DFT results

When Mg3NbN3F (Pmmm) is calculated with DFT-r2SCAN, the bulk elastic modulus is 171 GPa.
We ran DFT-r2SCAN on Ca6LaPt3 (P6_3mc) and found that its bulk elastic modulus is 38 GPa.
We ran DFT-r2SCAN on Ta6Co16Si7 G phase and found that its bulk elastic modulus is 244 GPa.
We ran DFT-r2SCAN on NaCoPtO4 (Pmmn) and found that its bulk elastic modulus is 91 GPa.
We ran DFT-r2SCAN on Be3CoSe4 (I-42m) and found that its bulk elastic modulus is 75 GPa.
When Nb3Si2B2 (Immm) is calculated with DFT-r2SCAN, the bulk elastic modulus is 227 GPa.
When CoAuO2 (Pna2_1) is calculated with r2SCAN+U, the bulk elastic modulus is 89 GPa.
We ran DFT-r2SCAN on PdP (P6_3/mmc) and found that its bulk elastic modulus is 156 GPa.
When Li2BeSiO4 (P2_1/c) is calculated with DFT-r2SCAN, the bulk elastic modulus is 115 GPa.
We ran DFT-r2SCAN on Fe2Al3Si (Fd-3m) and found that its bulk elastic modulus is 135 GPa.
We ran r2SCAN+rVV10 on CdZnInOF5 (Pca2_1) and found that its bulk elastic modulus is 110 GPa.
When YMgAu2 (Fm-3m) is calculated with DFT-r2SCAN, the bulk elastic modulus is 93 GPa.